Calculated properties

Formula, Symmetry, Case, Theory, Result
inverse perovskite Ba₃GeO, "Pnma, no. 62", -, r2SCAN+rVV10, mass density 5.45 g/cc; ΔE vs. competing phases -34 meV atom⁻¹; cohesive energy per atom 4.28 eV per atom
F₅₃ISb₁₈(010) slab, "P1, no. 1", -, r2SCAN+rVV10, surface energy 0.3 J m⁻²
AlO₈Ti₃, "P4̄m2, no. 115", -, r2SCAN+U, mass density 3.71 g/cc; ΔE vs. competing phases 110 meV atom⁻¹; electronic DOS g(EF) 0.10 per eV per atom
In₄Mg₃(145̄0) slab, "R3̄, no. 148", -, r2SCAN+rVV10, surface energy 0.5 J m⁻²
Sr2TiGeO6, P4/mmm, -, r2SCAN+rVV10, modulus of rigidity (G) 132 GPa; E 323 GPa
Cu₂RhS₄Si(001) slab, "I4̄2m, no. 121", -, RPBE, H adsorption energy (RPBE) -0.19 eV
GaSiTe, "R3̄m, no. 166", -, r2SCAN+D4, bulk modulus K 33 GPa
O₅Sb₂, "P4₂/mnm, no. 136", -, "the study of doping limits (r2SCAN, against HSE06's band edges)", p-type dopability limit above the valence band edge 1.67 eV
AlB₂InO₆, "C2, no. 5", -, DFT-r2SCAN, mass density 4.53 g/cc; ΔE vs. competing phases 66 meV atom⁻¹; cohesive energy per atom 6.08 eV per atom
BBe₂N₄P(213) slab, "I4̄, no. 82", -, DFT-PBEsol, surface energy 3.0 J m⁻²
CdZnP4, P41, (110) surface, DFT-r2SCAN, surface energy 0.8 J m⁻²
half-Heusler AsLiZn, -, -, r2SCAN+rVV10, net spin moment 0.0 μB/atom